{"formula": "L12 ZrPt3", "sg": "Pm-3m", "case": "+1.5% biaxial strain in the (001) plane", "xc": "EAM (force field)", "strain energy per atom [meV/atom]": -0.314, "⟨σ∥⟩ (tension positive) [GPa]": -0.179}
{"formula": "SnGeO4", "sg": "I-4m2", "case": "-2.4% biaxial strain in the (001) plane", "xc": "MACE-MPA-0+D3(BJ) (machine-learned potential)", "strain energy per atom [meV/atom]": 10.58, "⟨σ∥⟩ (tension positive) [GPa]": -5.719}
{"formula": "SrCuTeF", "sg": "P4/nmm", "case": "+2.4% uniaxial strain along [100]", "xc": "r2SCAN+SOC", "strain energy per atom [meV/atom]": 3.118, "tension-positive uniaxial stress [GPa]": 1.997}
{"formula": "RbBe2F5", "sg": "C2", "case": "+1.5% shear strain between [010] and [100]", "xc": "DFT-r2SCAN", "strain energy per atom [meV/atom]": 0.199, "shear stress component [GPa]": 0.304}
{"formula": "chalcopyrite ZnGeP2", "case": "+1% biaxial strain in the (110) plane, other dimensions held", "xc": "DFT-r2SCAN", "strain energy per atom [meV/atom]": 2.560, "⟨σ∥⟩ (tension positive) [GPa]": 2.014}
{"formula": "Cs2ZrBr5I", "sg": "I4mm", "case": "+1.6% biaxial strain in the (100) plane", "xc": "DFT-PBEsol", "strain energy per atom [meV/atom]": 1.187, "⟨σ∥⟩ (tension positive) [GPa]": 0.313}
{"formula": "MgZr3", "sg": "I4/mmm", "case": "+1.5% biaxial strain in the (001) plane", "xc": "r2SCAN+D3(BJ)", "strain energy per atom [meV/atom]": 4.302, "⟨σ∥⟩ (tension positive) [GPa]": 2.076}
{"formula": "Cu5In", "sg": "C2/m", "case": "+3% biaxial strain in the (001) plane, other dimensions held", "xc": "DFT-PBEsol", "remark": "doubtful: two programs disagree under PBEsol", "strain energy per atom [meV/atom]": 21.02}